{"compound": "B4N3P", "space_group": "P-6m2", "method": "PBE+D3(BJ)", "elastic constant C13 [GPa]": -0.82, "elastic constant C33 [GPa]": 27.32, "elastic constant C44 [GPa]": 6.88}
{"compound": "GeSi9", "space_group": "I-4m2", "method": "GFN1-xTB (tight binding)", "elastic constant C13 [GPa]": 61.27, "elastic constant C33 [GPa]": 126.0, "elastic constant C44 [GPa]": 55.72}
{"compound": "PbGeO2", "space_group": "P4mm", "method": "rev-vdW-DF2", "elastic constant C13 [GPa]": 17.51, "elastic constant C33 [GPa]": 40.65, "elastic constant C44 [GPa]": 18.97, "Poisson's ratio (Hill average)": 0.299}
{"compound": "LiSbS2", "space_group": "P-3m1", "method": "DFT-PBE", "elastic constant C13 [GPa]": 15.36, "elastic constant C33 [GPa]": 75.18, "elastic constant C44 [GPa]": 14.39, "Poisson's ratio (Hill average)": 0.277, "longitudinal speed of sound in a polycrystal [km/s]": 4.342, "transverse speed of sound in a polycrystal [km/s]": 2.410}